When Pd2Co2GeSi3 [Pm] is calculated with PET-OMat-S (machine-learned potential), the frequency of the lowest Γ-point optical mode (negative values denote imaginary frequencies) is 109.7 1/cm.
In the lab, B6P (R-3m) shows a refractive index of 2.8 (at 589 nm, in the basal plane, 300 K). When B6P [R-3m, No. 166] is calculated with PBE, the frequency of the lowest Γ-point optical mode (negative values denote imaginary frequencies) is 328.0 1/cm, the ⟨ε_∞⟩ is 7.526, the n_avg (long-wavelength limit, mean over directions) is 2.743 and the Δn (n_e − n_o) is 0.000.
When Hg4MgSe5 [I-4m2, No. 119] is calculated with PBEsol, the frequency of the lowest Γ-point optical mode (negative values denote imaginary frequencies) is 19.14 1/cm.
When ZrGeO4 [P-4m2, No. 115] is calculated with r²SCAN, the frequency of the lowest Γ-point optical mode (negative values denote imaginary frequencies) is -59.01 1/cm.
We ran MACE-MPA-0 (machine-learned potential) on BeSnP2 [I-42d] and found that its frequency of the lowest Γ-point optical mode (negative values denote imaginary frequencies) is 106.7 1/cm.
We ran PBEsol on wurtzite GaP [P63mc] and found that its frequency of the lowest Γ-point optical mode (negative values denote imaginary frequencies) is 74.40 1/cm.
When Al2ScLaN4 [R-3m, No. 166] is calculated with PET-OMat-S (machine-learned potential), the frequency of the lowest Γ-point optical mode (negative values denote imaginary frequencies) is 42.71 1/cm.
We ran PET-OMat-S (machine-learned potential) on Al3NiPtMo [Amm2, No. 38] and found that its frequency of the lowest Γ-point optical mode (negative values denote imaginary frequencies) is 104.7 1/cm.
When In3Ga2P3As2 [R3m] (at 2 GPa) is calculated with SevenNet-0 (machine-learned potential), the frequency of the lowest Γ-point optical mode (negative values denote imaginary frequencies) is 35.62 1/cm.
When MoW2Si6 [C222, No. 21] (ε_biax = -2.4% in the (100) plane) is calculated with r²SCAN, the frequency of the lowest Γ-point optical mode (negative values denote imaginary frequencies) is 167.7 1/cm.
We ran PET-OMAD-S (machine-learned potential) on chalcopyrite GaCuSe2 (ε_biax = +1.6% in the (001) plane) and found that its frequency of the lowest Γ-point optical mode (negative values denote imaginary frequencies) is 59.86 1/cm.
When CuAgCl2 [P4/mmm] is calculated with PBE, the frequency of the lowest Γ-point optical mode (negative values denote imaginary frequencies) is -103.0 1/cm.